DFT results

Within PBEsol, RbPb2AsBr2(11-20) [P-6m2] (8.6 Å slab) is found to have a surface energy of 0.3 J/m².